DFT results

Within PBEsol, Mo4Nb3(1 1 0) surface (space group No. 12) (13.1 Å film) is found to have a calculated electronic band gap of 0.0 eV.